{"formula": "Ti17Ta3PtAu11C16", "sg": "#164", "case": "(0001) facet", "xc": "RPBE", "remark": "on the PtAu3 side of (0001), next to Pt", "transition-state energy for splitting H2 in RPBE [eV]": 0.02, "energy of H2's fragments side by side in RPBE [eV]": -0.28}
{"formula": "WNi6Sn", "sg": "#164", "case": "(0001) facet", "xc": "RPBE", "remark": "on (0001), next to Ni", "transition-state energy for splitting H2 in RPBE [eV]": 0.24, "energy of H2's fragments side by side in RPBE [eV]": -0.67}